Calculated properties

Within PBEsol, Pt4GeTe5 in R-3m (under biaxial strain of -1.2% in the (11-20) plane) is found to have a volume of 21.3 Å³/atom. Zr3SnSe6Te2 in P1 was studied in rev-vdW-DF2, where its volume equals 27.8 Å³/atom. Rh4MoTi5 in P4/mmm was studied in PBEsol, where its volume equals 14.6 Å³/atom. Ga3Ba7O2 in Cmmm was studied in r2SCAN, where its volume equals 31.6 Å³/atom. Within PBEsol, BaVNiP2 in I-4m2 (-1% biaxial strain in the (001) plane) is found to have a volume of 18.5 Å³/atom. Mg2NiGaO6 in R3 was studied in PBEsol, where its volume equals 9.6 Å³/atom. TaWNb2Si4Sb4 in I4mm was studied in PET-OMat-S (machine-learned potential), where its volume equals 18.3 Å³/atom. Within r2SCAN, ZnCu2O4 in I4_1/a is found to have a volume of 9.7 Å³/atom. Within r2SCAN, Cu2AuNi3Sb2 in Amm2 is found to have a volume of 14.5 Å³/atom. Ga4NP3 in P3m1 (uniaxially strained by +1% along [1-100]) was studied in PBEsol, where its volume equals 17.9 Å³/atom. UCo4In in F-43m was studied in r2SCAN (remark: doubtful), where its volume equals 14.5 Å³/atom. SnCu2BaS4 in I222 (at p = 1 GPa) was studied in PET-OMat-S (machine-learned potential), where its volume equals 24.1 Å³/atom.